Computed values

* magnesium germanium phosphide in I-42d: DFT-r2SCAN density ρ 2.99 g/cm³, E_compound − E_competing phases 4 meV per atom, energy of cohesion 3.49 eV atom⁻¹ [experimental value: MgGeP2 (sphalerite, F-43m): density = 2.92 g/cm³ (298 K, X-ray)]
* Na₈Tl₇Ni₈CoF₄₈ in P312: DFT-HSE06 density ρ 4.98 g/cm³, E_compound − E_competing phases 14 meV per atom
* hexagonal niobium disilicide: DFT-r2SCAN density ρ 5.67 g/cm³, energy of cohesion 5.79 eV atom⁻¹, D(EF) 0.34 per eV per atom [experimental value: density = 5.7 g/cm³ (hexagonal, 298 K)]
* CuGeSiP3 in Cm: DFT-r2SCAN density ρ 3.85 g/cm³, E_compound − E_competing phases 7 meV per atom, energy of cohesion 3.97 eV atom⁻¹
* LiV₆₄Si₃₁C₃₂ in P-6m2: DFT-r2SCAN density ρ 5.25 g/cm³, E_compound − E_competing phases 44 meV per atom, energy of cohesion 5.97 eV atom⁻¹, D(EF) 0.48 per eV per atom
* TiNi₆Sb in P4/mmm: DFT-r2SCAN density ρ 9.04 g/cm³, E_compound − E_competing phases 27 meV per atom, energy of cohesion 4.64 eV atom⁻¹, D(EF) 0.45 per eV per atom
* La3PbN in Pm-3m: r2SCAN+rVV10 density ρ 7.96 g/cm³, energy of cohesion 5.25 eV atom⁻¹, D(EF) 0.632 per eV per atom
* Co₃Sn₂ in R-3m: DFT-r2SCAN density ρ 8.73 g/cm³, E_compound − E_competing phases 111 meV per atom, energy of cohesion 4.03 eV atom⁻¹, D(EF) 0.45 per eV per atom
* YHf2N3 in C2/m: DFT-r2SCAN density ρ 10.87 g/cm³, E_compound − E_competing phases 29 meV per atom, energy of cohesion 7.13 eV atom⁻¹, D(EF) 0.23 per eV per atom
* HgGa₄Sb₄Te in R3m: r2SCAN+rVV10 density ρ 6.15 g/cm³, E_compound − E_competing phases 15 meV per atom, energy of cohesion 2.85 eV atom⁻¹
* AlV₃O₉ in C2/c: r2SCAN+rVV10 density ρ 2.90 g/cm³, E_compound − E_competing phases 25 meV per atom, energy of cohesion 6.06 eV atom⁻¹
* Nd6OsTe2 in P-62m: r2SCAN+rVV10 density ρ 8.38 g/cm³, E_compound − E_competing phases -1 meV per atom, D(EF) 0.78 per eV per atom
* Na₂ZnSiSe₄ in I-4: r2SCAN+rVV10 density ρ 3.78 g/cm³, E_compound − E_competing phases 24 meV per atom, energy of cohesion 3.38 eV atom⁻¹
* Sr3CdV12O32 in C2/m: r2SCAN+U density ρ 3.76 g/cm³, E_compound − E_competing phases 19 meV per atom
* GeS2 in I-42d: DFT-r2SCAN density ρ 3.13 g/cm³, E_compound − E_competing phases 7 meV per atom, energy of cohesion 3.66 eV atom⁻¹ [experimental value: GeS2 (orthorhombic, Fdd2): density = 2.94 g/cm³ (single crystal); GeS2 (phase not stated): cohesive energy = 3.63 eV per atom (heats of formation)]
* β-silver metavanadate in Cm: DFT-r2SCAN density ρ 5.51 g/cm³, E_compound − E_competing phases -11 meV per atom, energy of cohesion 5.07 eV atom⁻¹ [experimental value: AgVO3 (orthorhombic): density = 5200 kg/m³]
* 2H-LiTaS₂ in P6₃/mmc: DFT-r2SCAN density ρ 6.66 g/cm³, E_compound − E_competing phases -49 meV per atom
* Ba3Ti2O6 in I4/mmm: DFT-r2SCAN density ρ 5.80 g/cm³, E_compound − E_competing phases 48 meV per atom, energy of cohesion 6.05 eV atom⁻¹, D(EF) 0.29 per eV per atom
* Ca2Pd2Ge in Fdd2: DFT-r2SCAN density ρ 5.67 g/cm³, E_compound − E_competing phases -17 meV per atom, energy of cohesion 4.07 eV atom⁻¹, D(EF) 0.23 per eV per atom
* CuTaO₃ in C2/m: r2SCAN+U density ρ 7.06 g/cm³, E_compound − E_competing phases 29 meV per atom
* Ba₁₆MnHf₇O₃₂ in P4/mmm: PBE0 density ρ 7.25 g/cm³, E_compound − E_competing phases 7 meV per atom
* Ta₅₄C in P4/mmm, no spin: DFT-r2SCAN density ρ 16.53 g/cm³, energy of cohesion 7.97 eV atom⁻¹, D(EF) 1.154 per eV per atom
* Ga₁₁TiSe₃₀ in P1: r2SCAN+rVV10 density ρ 5.01 g/cm³, E_compound − E_competing phases 54 meV per atom, energy of cohesion 3.33 eV atom⁻¹
* Ba₂SiSe₂S₂ in P2₁/m: r2SCAN+rVV10 density ρ 4.39 g/cm³, E_compound − E_competing phases -16 meV per atom, energy of cohesion 4.81 eV atom⁻¹